First-principles data

We ran DFT-PBEsol on one adsorbed copper atom at a step with a triangular microfacet (B type) on the (111) surface of aluminum (remark: the same calculation in r2SCAN+rVV10 missed its lab check on metal adatoms) and found that its E_ads at the step foot (vs. free atom, negative = bound) is -4.013 eV.

When a single Cu adatom at an A-type step on Cu(111) with Ni in every other edge site is calculated with r2SCAN+rVV10 (remark: this method missed its lab check on metal adatoms; the added element's arrangement is assumed), the E_ads at the step foot (vs. free atom, negative = bound) is -3.942 eV.

When a single Ir adatom at an A step (with a square microfacet), with Ta in every second site of its edge, of Ir(111) is calculated with r2SCAN+rVV10 (remark: this method missed its lab check on metal adatoms; the added element's arrangement is assumed), the E_ads at the step foot (vs. free atom, negative = bound) is -7.447 eV.

We ran RPBE on a single Ru adatom at a type-A step edge (square microfacet) of Ru(0001) with every third edge atom replaced by Zn (remark: the same calculation in r2SCAN+rVV10 missed its lab check on metal adatoms; the adatom is metastable, as it's lower once it enters or rearranges the surface; the added element's arrangement is assumed) and found that its E_ads at the step foot (vs. free atom, negative = bound) is -5.713 eV.

We ran RPBE on one adsorbed cobalt atom at a step with a triangular microfacet (B type) on the (111) surface of rhodium (remark: the same calculation in r2SCAN+rVV10 missed its lab check on metal adatoms) and found that its E_ads at the step foot (vs. free atom, negative = bound) is -3.818 eV.

When a single Ru adatom at an A step (with a square microfacet) of Co(0001) is calculated with RPBE (remark: the same calculation in r2SCAN+rVV10 missed its lab check on metal adatoms), the E_ads at the step foot (vs. free atom, negative = bound) is -5.031 eV.

When a single Ni adatom at a close-packed step on the Mo(110) surface is calculated with r2SCAN+rVV10 (remark: this method missed its lab check on metal adatoms; the slab's magnetism may be an artefact), the E_ads at the step foot (vs. free atom, negative = bound) is -4.984 eV.